Q: What does DFT-r2SCAN give for rhombohedral Ge₉C₅ (R3m, rhombohedral)?
A: The volume per atom is 15 Å^3/atom.

Task: estimate the PET-OMat-S (machine-learned potential) result for Mg2La3Zn (Cmmm).
Answer: bulk modulus K 36 GPa

Q: What does DFT-HSE06 give for monoclinic LuTaS₄ (P2/c, monoclinic)?
A: The average distance from the S site to the atoms in its nearest-neighbour shell is 2.392 Å.

Q: What does HSE12s give for MgYAu2Hg2 (P-3m1) (on the lattice of MgYAu2Zn2)?
A: The near-Fermi-level density of states (DOS, window half-width ≈ 0.2 eV) is 0.372 states/eV per atom.

Q: What does MACE-MPA-0 (machine-learned potential) give for Ba3Zn2P4 (C2/m)?
A: The frequency of the lowest Γ-point optical mode (negative values denote imaginary frequencies) is 57.08 1/cm.

Q: What does HSEsol+SOC give for hexagonal MgCuGa (P6̄2m, hexagonal) (keeping the MgCuAl lattice)?
A: The near-Fermi-level density of states (DOS, window half-width ≈ 0.2 eV) is 0.254 states/eV per atom.

Q: What does revTPSS give for trigonal VMoN (P31m, trigonal) (remark: doubtful: it includes the strain energy of another functional's geometry)?
A: The formation energy is -0.7 eV/atom.

Task: estimate the DFT-PBEsol result for trigonal B₃PAsSb (P3m1, trigonal).
Answer: second-order elastic constant C13 42.93 GPa, second-order elastic constant C33 327.4 GPa, second-order elastic constant C44 103.0 GPa, ν_VRH 0.166, Vickers hardness HV from an empirical formula 17.25 GPa and isotropic aggregate VP 7.534 km/s